DFT results

We ran HSEsol on a neutral Hf-on-Zr antisite defect (site 2 of 3) in Zr₃Hf₄C₂N₅ (P1) (42-atom cell) and found that its density of states within about 0.4 eV of the Fermi level is 0.232 states/eV per atom.

When a Nb-on-Ti substitution in TiBaN₂ (P4/nmm) (1 in 8) is calculated with HSE06 hybrid DFT, the computed widest gap near the Fermi level is 1.317 eV and the computed gap between filled and empty levels is 0.000 eV.

When Sc2CuC2 (C2/m) is calculated with DFT (PBEsol), the density of states within about 0.4 eV of the Fermi level is 0.492 states/eV per atom.

We ran mBEEF on Mg substituting for Ag (4-fold site) in BaAg2BiP (P4/nmm) (1 in 16) and found that its density of states within about 0.4 eV of the Fermi level is 0.207 states/eV per atom.

When Pt₄Ta₄Si₃Ge (Pm) is calculated with optPBE-vdW (remark: doubtful: it includes the strain energy of another functional's geometry), the energy of mixing from TaPtSi and TaPtGe in the Pnma structure is -4.195 meV/atom.

We ran r²SCAN+SOC on Si substituting for C in Nb2CN (P-6m2) (1 in 8) and found that its density of states within about 0.4 eV of the Fermi level is 0.391 states/eV per atom.

When a (112̄0)-oriented slab of Ga₄BP₄Sb (about 8 Å thick (on the ordered crystal's own axes), with As for the outermost P) is calculated with HISS, the computed smallest direct gap is 1.371 eV.

When the BiInRh (110) surface (F4̄3m) (16.0 Å film) is calculated with HSE06 hybrid DFT, the computed band gap is 0.00 eV.

When the (11-20) surface of InAl3As3Sb (P3m1) (4.2 Å film) is calculated with N12-SX, the computed smallest direct gap is 2.588 eV.

We ran DFT (PBEsol) on F substituting for C in Ti4ZnGeC2 (P-6m2) (1 in 8) and found that its substitution energy is -1.14 eV.

We ran r2SCAN meta-GGA on the Mo₆WTa₅ (001) surface (Immm) (13.5 Å film) and found that its computed band gap is 0.00 eV.

When CdMg₂CaTe₃Se (Immm) is calculated with PET-MAD-S 1.6 (machine-learned potential) (remark: doubtful: the cell and its end members may not have kept one structure), the energy of mixing from CaMg2CdSe4 and CaMg2CdTe4 in the I4/mmm structure is 11.62 meV/atom.

We ran HISS on the (11-20) surface of BaMoF6 (R-3m) (3.7 Å film) and found that its largest spin moment on one atom is 1.298 μB.

When Ir₃Ti₄ (P1̄) is calculated with HISS, the density of states within about 0.4 eV of the Fermi level is 0.393 states/eV per atom.

When Nb₄Ta₄ZrHf₃ (Cm) is calculated with PET-OMat-S (machine-learned potential), the transverse speed of sound in a polycrystal is 1.776 km/s and the elastic Debye temperature is 221.4 K.

We ran r²SCAN+rVV10 on Sn₂Mg₂GeO₈ (C2/m) and found that its mean electron effective mass is 0.32 electron masses.

When a neutral vacancy on the Al sublattice in AlPt₂TiSr (I4̄m2) (25-atom cell) is calculated with v2-sregTM, the density of states within about 0.4 eV of the Fermi level is 0.883 states/eV per atom.

We ran DFT-LDA on Rb5Cl4I (C2/m) (remark: doubtful: it includes the strain energy of another functional's geometry) and found that its formation energy is -2.01 eV per atom.

We ran r2SCAN meta-GGA on the IrV₂C (112̄0) surface (R3m) (5.6 Å film) and found that its surface energy is 3.31 J/m².

When the Ga₄ZnAs₄S (112̄0) surface (R3m) (6.0 Å film) is calculated with HSE06 hybrid DFT, the surface energy is 0.66 J/m².

We ran HSE06 hybrid DFT on the PdHfSi (001) surface (Pnma) (3.8 Å film) and found that its computed band gap is 0.00 eV.

When Au₃Na₂KC₆ (C2/m) is calculated with DFT (PBEsol), the volume is 19.9 Å³ per atom.

We ran r2SCAN meta-GGA on a Pd-on-Cu substitution (site 2 of 2) in AlGaCu₂S₂Se₂ (C2) (1 in 10) and found that its lattice constant a is 7.769 Å, its lattice constant b is 10.75 Å, its lattice constant c is 5.451 Å, its mean distance from the doped site to its 4 nearest neighbours is 2.496 Å and its change in volume per atom is 0.681 %.

We ran r²SCAN+D3(BJ) on a Bi-on-Te substitution (next to 1 Mo and 2 Nb) in Mo₃NbSe₆Te₂ (P1) (1 in 4) and found that its lattice constant a is 3.324 Å, its lattice constant b is 5.841 Å, its lattice constant c is 14.13 Å, its mean distance from the doped site to its 3 nearest neighbours is 2.970 Å and its change in volume per atom is 0.382 %.